Cu2CdIn2Se5 (space group C2221) was studied in r2SCAN, where its G equals 21 GPa and its elastic modulus equals 57 GPa.
the Zn(0001)/trigonal Si3N4(10-10) interface was studied in r2SCAN+rVV10 (remark: this method failed a lab check: work of separation), where its work of separation equals 1.43 J m⁻².